{"compound": "VOF", "space_group": "P21/c", "method": "r2SCAN+U", "calculated energy band gap [eV]": 2.35}